Computed values

hafnium molybdenum nitride HfMoN<sub>2</sub> (No. 164); DFT (PBEsol); E<sub>f</sub>: -1.01 eV atom⁻¹
AuSO3 (P21/m); MACE-MPA-0+D3(BJ) (machine-learned potential); E<sub>f</sub>: -0.59 eV atom⁻¹
MnIn2TiO6 (P-6m2); DFT-LDA; E<sub>f</sub>: -2.25 eV atom⁻¹
ordered Si<sub>0.5</sub>Ge<sub>0.5</sub> (No. 8); DFT (PBEsol); E<sub>f</sub>: 0.01 eV atom⁻¹
Hg3S2Se (Imm2); r2SCAN+D3(BJ); E<sub>f</sub>: -0.26 eV atom⁻¹
S2 Se2 V1 W1 (P3m1); PBE+D3(BJ); E<sub>f</sub>: -0.79 eV atom⁻¹
MgCo<sub>6</sub>Ga<sub>6</sub> intermetallic (No. 191); DFT-LDA (remark: doubtful: it includes the strain energy of another functional's geometry); E<sub>f</sub>: -0.25 eV atom⁻¹
magnesium zinc scandium oxide MgZnSc<sub>4</sub>O<sub>8</sub> (No. 216); DFT (PBE) (remark: doubtful: it includes the strain energy of another functional's geometry); E<sub>f</sub>: -3.09 eV atom⁻¹